[PBEsol+DMFT at 600 K] O3-lithium chromium oxide, double counting: following, kelvin: 600: magnetic-ion character at the poorer band edge in DMFT, set to 0 if gapless or if a wide band determines the gap = 80 %